Calculated properties

CaPdSb (Pnma) was studied in r²SCAN, where its 450 nm reflectance equals 38 %, its 550 nm reflectance equals 33 %, its 633 nm reflectance equals 25 % and its 650 nm reflectance equals 24 %. Within r2SCAN+rVV10 shifted to the HSE06 gap, monoclinic GdTlSiSe₄ (P2₁) is found to have a 589 nm refractive index along an indicatrix axis inclined at 48° to a of 2.78, a refractive index at 589 nm for light polarized along b of 2.80 and a n (λ = 589 nm, E at 29° to c) of 2.82. Within r²SCAN, hexagonal Y₄ZnC₂Bi (P6̄m2) is found to have a d_NN(Y–C) of 2.48 angstrom, a d_NN(Y–Zn) of 3.13 angstrom and a d_NN(Y–Bi) of 3.33 angstrom. Within r²SCAN, KLiCdH4 (P63) is found to have an atomic volume of 16.0 Å³ per atom. tetragonal Ga₄YLa (I4̄m2) was studied in r²SCAN, where its Bader partial charge averaged over La sites equals 1.43 e, its Bader partial charge averaged over Y sites equals 1.66 e and its Bader partial charge averaged over Ga sites equals -0.77 e. Within r2SCAN+rVV10, TlYI4 (C2/m) is found to have an in-plane electron mass of 0.69 m₀, a m_e* (DOS) of 2.3 m₀, a CB effective density of states at 300 K of 8.6e+19 cm^-3, an energy difference between the first and second conduction bands of 1.19 eV, an effective hole mass of 0.72 m₀ and an in-plane effective mass of holes of 0.59 m₀. Within r²SCAN, orthorhombic GaAuMg (Pnma) is found to have an optical dielectric constant (real part, 633 nm) of -8.4 and an imaginary relative permittivity (2nk) at 633 nm of 13. Within r²SCAN, rhombohedral In₄AuCu₂ (R3̄m) is found to have a Cu 3d orbital occupancy per atom of 9.7, a Cu 3d-band center vs. E_F (occupied states) of -3.38 eV, an Au 5d orbital occupancy per atom of 9.6, an Au 5d-band center vs. E_F (occupied states) of -4.94 eV, an In 5s orbital occupancy per atom of 1.3 and an In 5s-band center vs. E_F (occupied states) of -5.35 eV. Sn3Sb (C222) was studied in r2SCAN+rVV10, where its ΔE_f equals 0.08 eV/atom. monoclinic Au₂IrMg₈ (C2/m) was studied in r²SCAN, where its L* (CIELAB colour) equals 82, its CIELAB a* equals 2, its b* equals -5 and its CIELAB chroma C* equals 5. orthorhombic CuRhTi₄ (Cmmm) was studied in r²SCAN, where its DOS(E_F) equals 0.46 per eV per atom. Within HSE, tetragonal HgRb₂I₂F₂ (I4/mmm) is found to have a theoretical band gap of 3.08 eV.